Calculated properties

Formula, Symmetry, System, Theory, Remark, Result
Al7BN8, Cm, "interstitial Mn, alloy with ordered site occupancies", DD-RSH-CAM, a lower state may be missing; this method missed its lab check on levels, zero phonon line (hole capture at charge +1) 3.24 eV; relaxation energy (hole capture at charge +1) 2.15 eV; mean phonon energy (hole capture at charge +1) 74 meV; classical barrier to nonradiative capture (hole capture at charge +1) 0.14 eV; emission peak if radiative (hole capture at charge +1) 1.09 eV; emission width at 300 K (hole capture at charge +1) 0.99 eV
amorphous oxide of Ga and Zn in the atomic ratio 1:1, -, "Ga atom (bonded to 4 O; 3.49 Å from the defect) at an O vacancy holding one H (charge -1; as H on metal; the missing O was bonded to 2 Ga and 1 Zn; nearest metals Ga at 1.9 Å, Zn at 2.1 Å, Ga at 2.6 Å, Zn at 3.0 Å and Zn at 3.1 Å)", DFT-r2SCAN, such values missed their lab check; a learned potential made the glass; metals trap two of the electrons, quadrupole coupling C_Q of ⁷¹Ga 16.8 MHz; field-gradient asymmetry η 0.79
amorphous oxide of Ga and Zn in the atomic ratio 2:1, -, "O atom (bonded to 2 Ga and 1 Zn; 3.52 Å from the defect) at an O vacancy (charge +2; the missing O was bonded to 3 Ga; nearest metals Ga at 2.7 Å, Ga at 2.7 Å, Ga at 3.3 Å, Zn at 3.3 Å and Ga at 3.3 Å)", DFT-r2SCAN, "not checked against measurements; a learned potential made the glass; without the cell's charged background, about 0.2 eV higher per unit of positive charge; with the core hole its sign may differ", initial-state O 1s binding-energy shift (relative to its element's mean in the defect-free film) -0.26 eV; initial-state O 1s binding-energy shift (relative to the same atom without the defect) -0.10 eV
amorphous TeO2 network, -, "reaction Te-O + NH3 → Te-NH2 + H-O of one molecule with one Te-O bond, for one representative 1.99 Å Te–O bond, attacked Te coordinated by 4 O, leaving O by 2 Te, Te–O–Te angle 123°", PBE0-D3(BJ) on r2SCAN+rVV10 geometries, "barely checked against measurements; a learned potential made the glass; probably about 0.2 eV too low, to judge by coupled cluster on molecules; the attacked bond doesn't fully break", transition-state energy (relative to the free gas and the empty glass) 1.58 eV
NbC (niobium(IV) carbide), Fm-3m, under [110] uniaxial tensile stress, DFT-r2SCAN, past the first instability in r2SCAN, true tensile stress (at 25% tensile strain) 52.5 GPa; true tensile stress (at 27.5% tensile strain) 54.7 GPa; true tensile stress (at 30% tensile strain) 56.5 GPa; true tensile stress (at 32.5% tensile strain) 57.8 GPa; true tensile stress (at 35% tensile strain) 58.8 GPa; true tensile stress (at 37.5% tensile strain) 59.5 GPa
Cl-modified Mo(110) (7.2 Cl nm⁻² added to the bare surface), -, "recoil ejection of MoCl from the surface, outward-normal kick to the whole MoCl group incl. shared ligands, 10 Mo-Mo, 1 Mo-Cl and 2 Cl-Mo bonds to the surface, Mo 1.90 Å below the highest atom, 0.84 nm² cell, 0 K, single trajectory at 10.42 eV recoil", r2SCAN molecular dynamics, -, force pulling the MoCl back (at 148.44 fs) 1.35 eV/Å; force pulling the MoCl back (at 197.56 fs) 0.63 eV/Å; force pulling the MoCl back (at 255.61 fs) 0.32 eV/Å
clean TiN(100), -, "one impact of a neutral 25 eV Cl atom, normal incidence, impact line 1.08 Å from a top N atom and 1.12 Å from a Ti atom 0.2 Å below the top, slab at 0 K, at peak force on the projectile", r2SCAN molecular dynamics, "the total energy wasn't well conserved; one trajectory, not a mean", kinetic energy of the projectile 10.60 eV
migration of the F atom deeper into Ir at its (111) surface, -, "the most weakly bound atom of an adsorbed layer of 10.3 F atoms/nm² (6 per cell), with the others left on the surface, from its most stable site on the surface to that 2.15 to 4.3 Å deep", RPBE + harmonic transition-state theory on rescaled rev-vdW-DF2 geometries and vibrations, "not checked against measurements; rough, as the saddle is mainly a motion of other atoms; the saddle leads to a state with a displaced host atom", log10 of the rate constant in s⁻¹ (200 °C) -53.0; log10 of the rate constant in s⁻¹ (300 °C) -41.6; log10 of the rate constant in s⁻¹ (400 °C) -33.5
reaction Pt(acac)2(g) + 3/4 Zn(C2H5)2(g) → Pt(s) + 3/4 Zn(g) + 7/4 Hacac(g) + 15/8 C2H4(g) + 1/2 CO(g), -, "Hacac: acetylacetone (enol), acac: acetylacetonate", ωB97M-V with measured sublimation enthalpies, this method missed its lab check, reaction enthalpy at 298 K 0.15 eV
amorphous form of Ga2O3, -, "Ga atom (with a share of the trapped electrons; neighbours O at 1.92, 2.01, 2.01 and 2.11 Å; nearest metal Ga at 2.46 Å; 3.34 Å from the defect) at interstitial H (charge -1; as a hydroxyl; nearest metals Ga at 2.5 Å, Ga at 2.6 Å, Ga at 3.1 Å, Ga at 3.1 Å and Ga at 3.2 Å)", DFT-r2SCAN, a learned potential made the glass; metals trap two of the electrons; includes a lasting rearrangement of the glass, gain of s electrons in the atom's sphere (relative to the same atom without the defect) 0.12
W2C (tungsten semicarbide), P-31m, "vacancy-mediated Sc diffusion, substitutional on the W site, paired with a W vacancy, chemical potentials limited by the elemental phases or spontaneous vacancy formation, competing compounds neglected", DFT-r2SCAN, this method missed its lab check; diffusion in real samples may be far faster, activation energy of diffusion with equilibrium vacancies (W-rich) 4.53 eV; activation energy of diffusion with equilibrium vacancies (C-rich) 4.49 eV
gaseous CF3SO3H, -, name: trifluoromethanesulfonic acid, binary-encounter-Bethe (BEB) theory on G0W0 levels//ωB97X-D3(BJ), this method missed its lab check, peak total electron-impact ionization cross section 11.8 Å²
TaC, Fm-3m, "S migration by the interstitial mechanism, at rest S takes a site of C and pushes that atom out, under 1 bar of S2, as if the solution stayed dilute and no compound formed", r2SCAN+rVV10 + harmonic transition-state theory on rescaled r2SCAN geometries and vibrations, "not checked against measurements; the small cell strains the interstitial, raising its energy; the small cell strains the saddle, raising its energy", log10 of the permeability in atoms/(m s) (100 °C) -108.8; log10 of the permeability in atoms/(m s) (400 °C) -52.6; log10 of the permeability in atoms/(m s) (800 °C) -26.5
aqueous [Hf(C10H14N2O8)(H2O)2]²⁺, -, "square antiprismatic, singlet, ligand bound by 2 amine N and 4 carboxyl O, protonated at carboxyl O ×2; ligand, in any protonation state: ethylenediaminetetraacetate", B3LYP-D4/C-PCM with 12 explicit outer waters, -, mean bond length from Hf to the ligand's carboxyl O 2.149 Å; mean bond length from Hf to the ligand's amine N 2.489 Å; mean bond length from Hf to water 2.230 Å; number of hydrogen bonds donated to the outer waters 6; number of hydrogen bonds accepted from the outer waters 4
a-InGaZnO4 terminated by OH at an areal density of 6.9 nm⁻², -, "band of the bend of OH bonded to two Zn (the higher in wavenumber of 2 such; one mode per cell) at the reacting site before the step O-H* + O-WF5* → (O)2WF4* + HF (earlier: WF6 binds at O-H and loses F as HF), cell covering 1.2 square nanometres", r2SCAN+rVV10, "not checked against measurements; one small patch, and a learned potential made the glass", "infrared intensity (per cell, field normal to the surface) 0.2 km/mol"
"silanol-terminated alpha-quartz SiO2(0001) (9.7 OH nm⁻², all geminal)", -, "ordered monolayer of the aminosilane C22H49NSi (O-H* + R-SiMe2(NMe2) → O-SiMe2R* + HNMe2, R = octadecyl), molecules packed at 3.25 per nm², 2 to a cell", rev-vdW-DF2, not checked against measurements, "reaction energy per molecule (from the uncoated surface and the gas, negative if favourable) -1.49 eV; reaction energy per area (from the uncoated surface and the gas, negative if favourable) -4.9 eV/nm²"